| Formula | Symmetry | Case | Functional | Result |
|---|---|---|---|---|
| B2 rhodium aluminide | Pm-3m | at 7.5 GPa | PBE | density of states N(E) averaged over approximately EF ± 0.2 eV 0.261 states/eV per atom; avg. Fermi velocity vF 5.760 10⁵ m/s |
| Zr2Ru5FeB2 | P4/mbm | - | PBE | cell parameter a 9.316 angstrom; length of lattice vector c 3.077 angstrom |